{"formula": "the gas-phase dissociation InMe2(OAc) → InMe2 + OAc", "xc": "CCSD(T)//ωB97X-D3(BJ)", "remark": "not checked against measurements", "ΔE_diss(0 K) [eV]": 4.71}
{"formula": "gas-phase dissociation Ti(NHtBu)(OMe)3 → Ti(NHtBu)(OMe)2 + OCH3", "xc": "B2GP-PLYP-D3(BJ)//ωB97X-D3(BJ)", "remark": "not checked against measurements", "ΔE_diss(0 K) [eV]": 4.24}